| Compound | System | Functional | Remark | Ga 1s binding energy shift in the initial-state approximation, relative to the Ga mean in the pristine film [eV] | Initial-state Ga 1s core-level binding energy shift relative to the same atom in the defect-free structure [eV] |
|---|---|---|---|---|---|
| amorphous In-Ga oxide (In:Ga = 1:5) | Ga atom (bonded to 5 O; 2.77 Å from the defect) at an O vacancy with one H 4.1 Å away (charge +1; as H on metal; the missing O was bonded to 3 Ga; the metals nearest to the vacant site are Ga at 2.2 Å, Ga at 2.6 Å, Ga at 2.9 Å, Ga at 3.1 Å and Ga at 3.1 Å) | DFT (r2SCAN) | not checked against measurements; a learned potential made the glass; without the cell's charged background, about 0.2 eV higher per unit of positive charge; with the core hole its sign may differ | -0.04 | -0.08 |